Computed values

Compound  Space group  Theory  Calculated VBM–CBM gap [eV]
Bi2 Cl1 S4 Y1  C2/m  DFT-PBEsol  1.54